First-principles data

bcc Fe (space group Im-3m) (at 8 GPa) was studied in PBE, where its magnetic moment per atom equals 2.20 μ_B/atom. As measured, Fe (α, bcc, Im-3m) at ambient pressure has a saturation moment per atom of 2.216 μB.

Within PBE+U, V₂Rb₂O₃F₂ (space group C2/m, monoclinic) is found to have a magnetic moment per atom of 0.00 μ_B/atom.

Li4Ni3O3F4 (space group I4/mmm) was studied in PBE+U, where its magnetic moment per atom equals 0.00 μ_B/atom.

Within PBE, PdCuAgCo (space group P3m1, trigonal) ((0001) in-plane biaxial strain of +2.4%, no out-of-plane cell relaxation) is found to have a magnetic moment per atom of 0.51 μ_B/atom.

Within LDA, manganese telluride (space group P6₃/mmc, hexagonal) (at a pressure of 3 GPa) is found to have a magnetic moment per atom of 0.00 μ_B/atom.

CuNi (space group Pmmn, orthorhombic) was studied in LDA, where its magnetic moment per atom equals 0.08 μ_B/atom.

IrNiGdGe₂ (space group P4/nmm, tetragonal) was studied in PBE+U, where its magnetic moment per atom equals 0.00 μ_B/atom.

Co₈RhIr (space group P3m1, trigonal) ((0001)-plane biaxial strain: +1.5%) was studied in PBE, where its magnetic moment per atom equals 1.42 μ_B/atom.

MnCd₂O₄ (space group Fmmm, orthorhombic) (at a pressure of 5 GPa) was studied in r²SCAN, where its magnetic moment per atom equals 0.00 μ_B/atom.

Within PBEsol, Ni₃Pt₃Fe₂ (space group P4mm, tetragonal) ((001)-plane biaxial strain: +1%) is found to have a magnetic moment per atom of 1.15 μ_B/atom.

Cr₃ZnMgO₈ (space group P6₃mc, hexagonal) was studied in PBE+U, where its magnetic moment per atom equals 0.46 μ_B/atom.

NiFe₂ (space group I4/mmm, tetragonal) ((001)-plane biaxial strain: +0.8%) was studied in PBE, where its magnetic moment per atom equals 1.91 μ_B/atom.

Within r²SCAN, FeCr₂AuO₄ (space group C2/m, monoclinic) is found to have a magnetic moment per atom of 1.14 μ_B/atom.

MoCoNi2 (space group F-43m) was studied in r²SCAN, where its magnetic moment per atom equals 0.45 μ_B/atom.

Mn₃NiTe₄ (space group C2/m, monoclinic) was studied in PBE, where its magnetic moment per atom equals 0.44 μ_B/atom.

Within PBE, Ag₄Pt₄CoFe₃ (space group Pmm2, orthorhombic) is found to have a magnetic moment per atom of 1.06 μ_B/atom.